{"formula": "gaseous VOCl⁻", "case": "quartet, anion of: chlorooxovanadium", "xc": "ωB97X-D3(BJ)", "V-O internuclear distance [Å]": 1.627, "V-Cl internuclear distance [Å]": 2.343, "angle between the V–Cl and V–O bonds [degrees]": 142}